{"compound": "Cu", "space_group": "No. 225", "system": "Ru-O pair (Ru on Cu's site and interstitial O), 108-site cell, d_pair = 2.00 Å, 4 host neighbors in common, CN(O–Cu) = 5", "method": "r²SCAN", "change in the relaxation volume on pairing [Å³]": -0.1, "largest displacement of a host atom [Å]": 0.24, "Bader charge of Ru [e]": -0.01, "shortest Ru-Cu distance [Å]": 2.50, "displacement of Ru off the lattice site [Å]": 0.13, "Bader charge of O [e]": -1.10}
{"compound": "Ir", "space_group": "No. 225", "system": "C-C pair (interstitial C), 108-atom host supercell, solutes separated by 4.71 Å, no host atom adjacent to both, 6 iridium atoms around each carbon", "method": "r²SCAN", "change in the relaxation volume on pairing [Å³]": 0.0, "largest displacement of a host atom [Å]": 0.12, "Bader charge of C [e]": -0.61, "shortest C-Ir distance [Å]": 2.02}
{"compound": "Al", "space_group": "Fm-3m", "system": "B-N pair (interstitial B and interstitial N), 108-site supercell, 1.52 Å apart, sharing 3 host neighbours, B beside 6 Al, N beside 4 Al", "method": "r²SCAN", "change in the relaxation volume on pairing [Å³]": -2.3, "largest displacement of a host atom [Å]": 0.28, "Bader charge of B [e]": -1.83, "shortest B-Al distance [Å]": 2.14, "Bader charge of N [e]": -2.61, "shortest N-Al distance [Å]": 1.92}
{"compound": "Al2Cu", "space_group": "No. 140", "system": "C-H pair (interstitial C and interstitial H), solutes separated by 2.95 Å in a θ-phase supercell of 96 sites, no host atom adjacent to both, 4 Al next to C and 2 Al next to H", "method": "r²SCAN", "change in the relaxation volume on pairing [Å³]": -1.5, "largest displacement of a host atom [Å]": 0.23, "Bader charge of C [e]": -2.59, "shortest C-Al distance [Å]": 1.96, "Bader charge of H [e]": -0.93, "shortest H-Al distance [Å]": 1.70}